Calculated properties

- TaNbW2As8 [Cm], -3% biaxial strain in the (100) plane, other dimensions held: r2SCAN D(E) averaged from about 0.4 eV below to about 0.4 eV above E<sub>F</sub> 0.287 states/eV per atom, energy relative to the unstrained structure 37.72 meV atom⁻¹, half-trace of the in-plane stress tensor (compression negative) -12.35 GPa
- Ba4Fe3F14 [P-62m]: PBE+U magnetic moment 0.2 Bohr magnetons per atom
- Be<sub>2</sub>BiI [No. 156]: PBE+D3(BJ) (remark: without LO-TO splitting) top zone-centre optical mode 495 cm-1
- ordered NiGe<sub>0.5</sub>Si<sub>0.5</sub> [No. 26]: PBEsol mean atomic volume 12 A^3/atom
- Tl2SrPbI6 [C2/m], -4.5% biaxial strain in the (001) plane: PBEsol mean atomic volume 39 A^3/atom
- D022 niobium trialuminide, +2.4% uniaxial strain along [001]: revPBE D(E) averaged from about 0.2 eV below to about 0.2 eV above E<sub>F</sub> 0.139 states/eV per atom
- Li<sub>5</sub>TaO<sub>5</sub> [No. 12]: PBE (remark: doubtful) CBM effective mass 0.95 m₀
- ordered GeS<sub>0.5</sub>Se<sub>0.5</sub>, nanosheet, -1% biaxial strain in its plane: PET-MAD-S 1.6 (machine-learned potential) (remark: doubtful: it relaxed to a cell whose proportions differ from the given one's by over 8%) energy relative to the unstrained structure 1.250 meV atom⁻¹, average in-plane stress σ<sub>2D</sub> (+ tensile, − compressive) -0.481 N/m
- Cs<sub>2</sub>BiVO<sub>4</sub> [No. 5]: PBE+U largest on-site spin moment 1.708 μB
- ZrSnS<sub>3</sub>Se [No. 156], -0.75% biaxial strain in the (0001) plane: r2SCAN+D3(BJ) (0001) out-of-plane strain 0.456 %
- ordered Sn<sub>0.5</sub>Ge<sub>1.5</sub>SiN<sub>4</sub> [No. 6]: SevenNet-0 (machine-learned potential) (remark: without LO-TO splitting) top zone-centre optical mode 900 cm-1
- PbZnSeTe [No. 160]: PBE calculated density 5.886 g/cm^3, average nearest-neighbor distance 2.720 Å, a-axis lattice constant 4.207 Å, c-axis length 26.45 Å, average Pb-site bond length (4 nearest neighbors) 3.151 Å